Simulation summary

compound & case & method & remark & p-projected spin magnetization within the atom's PAW sphere [electrons] \\
\hline
zircon-type hafnium silicate & substitutional N on the O site adjacent to a missing O atom, charge 0, spin 1/2, about Cs symmetry, nucleus: N with 1 Si at 1.63 Å and 2 Hf at 2.11 Å, part of the defect, 1.63 Å from the atom with the most spin & HSE & this charge is never the stable one & 0.080 \\